Calculated properties

Q: What does ωB97M-V//ωB97X-D3(BJ) give for the gas-phase dissociative electron attachment e⁻ + GeO(OH)2 → Ge(OH)2 + O⁻ (remark: not checked against measurements)?
A: The reaction threshold energy from thermochemistry at 0 K is 1.86 eV.

Task: estimate the PBEsol with spin-orbit coupling result for an NbOI2-type monolayer of NbOBr2 (at +4% strain along the metal-oxygen chain axis with the other axis held, relaxed from a polar start) (remark: not checked against measurements).
Answer: valence band maximum relative to the vacuum above (at 0.17 of the way from X to S) -5.609 eV and E_CBM(Y) − E_vac (top side) -4.488 eV